Computed values

## Pd2B(001) slab (space group Pnnm, no. 58), 4.7 Å thick
r²SCAN results
work function: 4.77 eV

## HfTa2Nb2, (0001) film, about 10 Å thick (on the ordered crystal's own axes), with Mo for the outermost Ta
LDA+SOC results
work function: 4.54 eV

## NbW2Mo4 (space group I4mm), (100) surface, 7.9 Å film
HISS results
work function: 3.89 eV

## BaPd2Sb2, film, in (100) orientation,, ≈7 Å thick, Pd → Ni substitution at the outermost Pd sites
vdW-DF3-opt1 results
work function: 3.79 eV

## Au4Sn2Bi3(001) slab (space group C2/m, no. 12), 8.1 Å thick
MS-B86bl results
work function: 4.11 eV

## MoCoNi2Si5 (space group Imm2), (010) surface, 7.6 Å film
GGA-PBEsol results
work function: 4.62 eV

## RuCoNi2 (space group R-3m), (10-10) surface, 5.9 Å film
optPBE-vdW results
work function: 4.96 eV

## PoSe3(001) slab (space group Im-3m, no. 229), 8.8 Å thick
HSE06 results
work function: 4.48 eV